(CH4)8(CS2) (space group C2) by r2SCAN+rVV10 => mass per unit volume 0.80 g/cm^3, signed distance to the hull of all other phases (positive above) 20 meV/atom, cohesive energy 3.71 eV per atom
Nd2Te3O12 (space group C2/c) by r2SCAN meta-GGA => mass per unit volume 6.29 g/cm^3, signed distance to the hull of all other phases (positive above) 45 meV/atom
Ba2Sc8Ir5Al3 (space group I4/mmm) by DFT (PBEsol) => mass per unit volume 7.31 g/cm^3, signed distance to the hull of all other phases (positive above) 134 meV/atom, density of states at the Fermi level 0.71 per eV per atom
CsY18Au38 (space group Fmm2) by r2SCAN meta-GGA => mass per unit volume 12.15 g/cm^3, signed distance to the hull of all other phases (positive above) 34 meV/atom, cohesive energy 4.45 eV per atom, density of states at the Fermi level 0.36 per eV per atom
Na2W3S4 (space group R-3) by r2SCAN meta-GGA => mass per unit volume 7.21 g/cm^3, signed distance to the hull of all other phases (positive above) 107 meV/atom, cohesive energy 4.98 eV per atom
CeMoO4Cl (space group C2/m) by r2SCAN meta-GGA => mass per unit volume 4.17 g/cm^3, signed distance to the hull of all other phases (positive above) 13 meV/atom, cohesive energy 5.90 eV per atom
RbNaAgSeCl (space group Cmc2_1) by optB86b-vdW => mass per unit volume 3.98 g/cm^3, signed distance to the hull of all other phases (positive above) 41 meV/atom
Co8Pt3 (space group C2/m) by r2SCAN meta-GGA => mass per unit volume 13.06 g/cm^3, signed distance to the hull of all other phases (positive above) 54 meV/atom, cohesive energy 5.05 eV per atom, density of states at the Fermi level 0.79 per eV per atom
NaZn2Ta2F15 (space group R-3c) by r2SCAN meta-GGA => mass per unit volume 4.58 g/cm^3, signed distance to the hull of all other phases (positive above) 33 meV/atom, cohesive energy 4.84 eV per atom
Cu2Sc2O5 (space group Pna21) by r2SCAN+U => mass per unit volume 4.89 g/cm^3, signed distance to the hull of all other phases (positive above) 27 meV/atom
Ca3MgAl8 (space group P-4m2) by r2SCAN meta-GGA => mass per unit volume 2.43 g/cm^3, signed distance to the hull of all other phases (positive above) 9 meV/atom, cohesive energy 3.32 eV per atom, density of states at the Fermi level 0.40 per eV per atom
Ti6AlC4 (space group Cmcm) by r2SCAN meta-GGA => mass per unit volume 4.53 g/cm^3, signed distance to the hull of all other phases (positive above) 54 meV/atom, cohesive energy 6.49 eV per atom, density of states at the Fermi level 0.41 per eV per atom
Li5Mo7N12 (space group Pm) by r2SCAN meta-GGA => mass per unit volume 6.47 g/cm^3, signed distance to the hull of all other phases (positive above) -3 meV/atom, cohesive energy 5.14 eV per atom, density of states at the Fermi level 0.13 per eV per atom
Hf2Ti10Mo4N15 (space group I4/mmm) by r2SCAN meta-GGA => mass per unit volume 7.59 g/cm^3, signed distance to the hull of all other phases (positive above) 62 meV/atom, cohesive energy 6.52 eV per atom, density of states at the Fermi level 0.44 per eV per atom
MnRhTe4 (space group P2/c) by r2SCAN meta-GGA => mass per unit volume 7.23 g/cm^3, signed distance to the hull of all other phases (positive above) 93 meV/atom, cohesive energy 3.31 eV per atom, density of states at the Fermi level 0.56 per eV per atom
Bi4InSe7 (space group P-3m1) by rev-vdW-DF2 => mass per unit volume 7.32 g/cm^3, signed distance to the hull of all other phases (positive above) 22 meV/atom, density of states at the Fermi level 0.65 per eV per atom
Ac6Zn4O13 (space group Cm) by r2SCAN+U => mass per unit volume 8.93 g/cm^3, signed distance to the hull of all other phases (positive above) 70 meV/atom
Mn9Rh2Te9 (space group P-3) by r2SCAN meta-GGA => mass per unit volume 6.60 g/cm^3, signed distance to the hull of all other phases (positive above) 99 meV/atom, cohesive energy 3.49 eV per atom, density of states at the Fermi level 0.24 per eV per atom
Sm3Sc(HO2)(SeO4)4(OH)3·4H2O (space group P1) by r2SCAN+rVV10 => mass per unit volume 4.15 g/cm^3, signed distance to the hull of all other phases (positive above) 28 meV/atom
PtCu2Be9 (space group P-4m2) by r2SCAN meta-GGA => mass per unit volume 6.22 g/cm^3, signed distance to the hull of all other phases (positive above) 59 meV/atom, cohesive energy 4.23 eV per atom, density of states at the Fermi level 0.12 per eV per atom
Nd3SiN3 (space group P21/m) by r2SCAN meta-GGA => mass per unit volume 7.05 g/cm^3, signed distance to the hull of all other phases (positive above) 96 meV/atom, density of states at the Fermi level 0.16 per eV per atom
Cs2HfI4Br2 (space group C2/m) by r2SCAN+rVV10 => mass per unit volume 5.06 g/cm^3, cohesive energy 3.50 eV per atom
AgInF6 (space group R-3) by r2SCAN+rVV10 => mass per unit volume 5.23 g/cm^3, signed distance to the hull of all other phases (positive above) 39 meV/atom, cohesive energy 3.36 eV per atom
ScNbFeAl3 (space group R-3m) by r2SCAN meta-GGA => mass per unit volume 4.74 g/cm^3, signed distance to the hull of all other phases (positive above) 20 meV/atom, cohesive energy 4.73 eV per atom, density of states at the Fermi level 0.56 per eV per atom